{"formula": "Y2CoIn8", "sg": "P4/mmm", "xc": "PBE", "average volume per atom [Å³/atom]": 24}
{"formula": "IrPtNi2Si4", "sg": "Pm", "xc": "BLYP", "average volume per atom [Å³/atom]": 14}